Calculations on the (100) surface of LaIr2In2 [I4/mmm] (8.6 Å film) with vdW-DF-cx (remark: doubtful: it includes the strain energy of another functional's geometry) yield a surface energy of 1.42 J/m2.